α-cristobalite SiO2(101) with 4.9 NH2 per nm², band of the rock of CH3 bonded to C (mixed with the C-C stretch of CH3 bonded to C; the 2nd highest in wavenumber of 3 such; 3 modes per cell) at the reacting site after the step N-H* + Hf(NEtMe)4 → N-Hf(NEtMe)3* + HNEtMe, 1.6 nm² cell; r2SCAN+rVV10 (remark: such values missed their lab check in r2SCAN+rVV10; one of several forms of this termination; the product may have lower forms); intensity-weighted mean harmonic frequency: 1072 cm⁻¹
ferroelectric orthorhombic hafnium(IV) oxide, Al substitutional on Hf adjacent to a N substitutional on O, charge +3, at a 3-fold site of O, C1 symmetry, local vibrational mode: the 2nd highest of 2, an asymmetric O-N-O stretch; PBEsol at r2SCAN's lattice (remark: its lab check passed, but had no case like this); ν_harm: 949 cm⁻¹